Re2OsB2 [P4/mbm]
functional: r2SCAN+rVV10
remark: doubtful: it includes the strain energy of another functional's geometry
formation energy per atom: -0.06 eV atom⁻¹

SiO2 [P1], (001) in-plane biaxial strain of -1%
functional: non-SCC DFTB (tight binding)
strain energy Es: 0.590 meV per atom
average of the two in-plane principal stresses (tension taken as positive): -0.543 GPa

ZrNbWC3 [P3m1]
functional: r²SCAN
formation energy per atom: -0.56 eV atom⁻¹

PdCo3Ge2Si2 [Pm]
functional: SevenNet-0 (machine-learned potential)
incompressibility: 159 GPa